Computed values

## MoO2Cl_ads on molybdenum (111)
r2SCAN+rVV10//rev-vdW-DF2 results
remark: the same calculation in rev-vdW-DF2 missed its lab check on binding energies
G_ads (harmonic), 10 Pa, 200 °C: -5.95 eV
G_ads (harmonic), 10 Pa, 300 °C: -5.64 eV
G_ads (harmonic), 10 Pa, 400 °C: -5.33 eV

## CH3OH on tetragonal MoSi2(112) with Si termination
rev-vdW-DF2 results
remark: this method missed its lab check on binding energies
G_ads (harmonic), 10 Pa, 200 °C: 0.50 eV
G_ads (harmonic), 10 Pa, 300 °C: 0.74 eV
G_ads (harmonic), 10 Pa, 400 °C: 0.97 eV

## EtCpH/Ru(10-15), EtCpH: 1-ethylcyclopentadiene
r2SCAN+rVV10//rev-vdW-DF2 results
remark: the same calculation in rev-vdW-DF2 missed its lab check on binding energies
G_ads (harmonic), 10 Pa, 200 °C: -2.05 eV
G_ads (harmonic), 10 Pa, 300 °C: -1.76 eV
G_ads (harmonic), 10 Pa, 400 °C: -1.47 eV

## HCHO_ads on iridium (211)
r2SCAN+rVV10//rev-vdW-DF2 results
remark: the same calculation in rev-vdW-DF2 missed its lab check on binding energies
G_ads (harmonic), 10 Pa, 200 °C: -0.77 eV
G_ads (harmonic), 10 Pa, 300 °C: -0.52 eV
G_ads (harmonic), 10 Pa, 400 °C: -0.27 eV